DFT results

RuHf2 (P4/mmm), (110) surface plane, 9.1 Å film by DFT (LDA) -> DOS near EF (about ±0.2 eV) 0.749 states/eV per atom
AuYSi (P-62m), (10-10) surface plane, 6.0 Å film by DFT (PBEsol) -> DOS near EF (about ±0.2 eV) 0.612 states/eV per atom